At the HSE06 on r2SCAN geometries level, an In atom (bonded to 6 O; 3.86 Å from the defect) at an O vacancy holding two H (charge 0; as two H on metals; the missing O was bonded to 2 Ga and 1 Zn; nearest metals Ga at 1.7 Å, Ga at 1.9 Å, Zn at 2.0 Å, Zn at 3.8 Å and In at 3.9 Å) in amorphous InGaZnO4 (remark: such values missed their lab check, which had only other elements; a learned potential made the glass; the sign means little, as η is near 1) shows a quadrupole coupling C_Q of ¹¹⁵In of -228 MHz. At the r2SCAN level, CdTe in F-43m (in tension along [111], other stresses relaxed) (remark: not checked against measurements) shows an engineering tensile strain at the peak stress of 15.7 %. According to r2SCAN, an ordered alloy with germanium at a site fraction x = 1/16 on the silicon sublattice of Si in Fd-3m (neutral Si15Ge cell of symmetry F-43m, in shear on (111) along [11-2], other stresses relaxed) (remark: not checked against measurements; earlier instabilities weren't tested) has an ideal shear strength (first peak of the true stress) of 9.24 GPa, an engineering shear strain at the peak stress of 38.5 % and a change in the ideal shear strength from the pure host's of -2.3 %. At the DD-PBE0 on HSE06 geometries level, a Si antisite on the C site in 4H-SiC (4H polytype, charge +1, spin 1/2, on the quasi-cubic site of C, about C1 symmetry, nucleus: Si with 3 C at 1.87 to 1.88 Å and 1 Si at 2.16 Å, 2.16 Å from the atom with the most spin) shows a net spin on the atom (in its Voronoi cell) of 0.002 electrons. According to PBEsol on HSE06 geometries, the complex formed by a C dopant on a N site and a N vacancy defect in beta-Si3N4 in P63/m (charge +1, spin 1/2, on the N site with 3 Si at a mean 1.74 Å and the N site with 3 Si at a mean 1.74 Å, about C1 symmetry, nucleus: Si with 2 N at 1.74 Å and 1 C at 1.85 Å, 1.85 Å from the atom with the most spin) (remark: this charge is never the stable one) has a net spin on the atom (in its Voronoi cell) of 0.006 electrons. According to r2SCAN, oxygen vacancy (V_O) in amorphous indium gallium zinc oxide with In:Ga:Zn = 3:2:1 (174-atom sample no. 1, Fermi level at the conduction band minimum, against ½O2) (remark: a learned potential made the glass; not checked against measurements) has a formation energy at the most stable site (charge +2) of 2.15 eV and a formation energy at the most stable site (charge 0) of 2.56 eV. At the transition-state theory on rev-vdW-DF2//r2SCAN+rVV10 level, bis(ethylcyclopentadienyl)ruthenium adsorbed on a full inhibitor layer of acetic acid (bound by AcOH + OH* → C2H3O2* + H2O; 4.1 per nm²) on amorphous TiO2 with 4.1 OH per nm² (1.46 nm² cell, gas at 10 Pa) (remark: not checked against measurements; one patch of a glass that a learned potential made; with estimated vibrations) shows a log10 of the equilibrium fractional coverage by the intact molecule, ignoring reactions (250 °C) of -6.6. At the HSE06 level, interstitial F in amorphous Ga-Zn oxide (Ga:Zn = 1:5) (at a site where it rests at charge -1 as a fluoride ion, with F bonded to Zn at 2.00 Å, Zn at 2.14 Å, Zn at 2.37 Å, Fermi level at the conduction band minimum, against ½F2) (remark: a learned potential made the glass; not checked against measurements; one site in one model) shows a formation energy (charge -1) of -3.18 eV. At the transition-state theory on r2SCAN+rVV10 level, MoOF4 adsorbed on a full inhibitor layer of bis(dimethylamino)dimethylsilane (bound by SiMe2(NMe2)2 → SiC6H17N2* + ½ H2; 2.0 per nm²) on clean Mo(110) surface (1.54 nm² cell, gas at 10 Pa) (remark: not checked against measurements; the inhibitors move aside, over an unknown barrier; with estimated vibrations) shows a log10 of the equilibrium fractional coverage by the intact molecule, ignoring reactions (400 °C) of 0.0. According to HSE06 ΔSCF, an O atom (bonded to 1 C at 1.40 Å, 1 Ga at 2.02 Å and 1 Al at 2.03 Å; bonded to the added C; 0.2 Å into the amorphous InGaZnO4 from the interface) at C on O's site with added H (charge +4; spin moment 1 μB; 0.4 Å into the amorphous InGaZnO4 from the interface) in a stack of amorphous Al2O3 on amorphous InGaZnO4 (remark: atoms' shifts narrowly missed their lab check; one small model of the interface; the mean of any spin-split line; includes a wider rearrangement of the stack; atoms move off their sites; a lower structure may be missing) has a core-level O 1s binding-energy shift (relative to the mean line inside the amorphous InGaZnO4 without the defect) of 1.78 eV. According to r2SCAN+rVV10, P42/nmc tetragonal Hf0.5Zr0.5O2, Cd on 9.38% of cation sites, compensating O vacancies on 4.69% of O sites (stress-free, one quasi-random Zr15Hf14Cd3O61 cell) (remark: the tetragonal cell is distorted, and is tetragonal only on average) has an effective coordination number of Cd of 6.3, a mean bond length of Cd of 2.322 Å, an effective coordination number of Hf of 6.7, a mean bond length of Hf of 2.135 Å, an effective coordination number of Zr of 6.7 and a mean bond length of Zr of 2.147 Å. At the r2SCAN-D4//ωB97X-D3(BJ) level, the gas-phase dissociative electron attachment e⁻ + CFCl2Br → CFCl2 + Br⁻ (remark: not checked against measurements) shows a thermochemical threshold energy at 0 K of -0.94 eV. According to ωB97M-V//r2SCAN+rVV10, FeCp2 adsorbed on α-cristobalite SiO2(101) with 4.9 single silanols per nm² (coverage 0.61 per nm², intact) (remark: the same calculation in r2SCAN+rVV10 missed its lab check) has an adsorption energy (negative if bound) of -0.75 eV. At the r2SCAN-D4/SMD//B3LYP-D4 level, the Si(OH)3-GeH3 + CH3C(O)OOH reaction in water (Si-Ge bond oxidation, cluster model of SiGe) (3 further explicit waters, etchant at 1 mol/L, an alternative to the lowest path found, one-step oxidation) (remark: this method missed its lab check; ωB97M-V's barriers for Ge and SiGe are far above those from measured etch rates) shows a Gibbs energy barrier at 25 °C (largest rise from the reactants or any minimum reached first) of 54.7 kJ/mol. At the r2SCAN level, wurtzite-structure GaN containing 12.5 at.% lithium and 12.5 at.% tantalum relative to total cations (stress-free, one quasi-random Ga36Li6Ta6N48 cell) (remark: not checked against measurements; functionals disagree widely) shows an electromechanical coupling kt² of 0.4 %. At the PBE0-D3(BJ) level, gaseous cyclo[C(CH2CH3)(SiH3)CHCHCHCH] shows a dipole moment of 0.60 D, a HOMO energy of -6.45 eV, a calculated HOMO-LUMO gap of 5.72 eV, a zero-point energy of 432.8 kJ/mol and a standard entropy at 298 K of 384 J/(mol K).